[optB88-vdW] Ag₄VO₄ [I4̄] (remark: doubtful): density of states within about 0.2 eV of the Fermi level = 0.203 states/eV per atom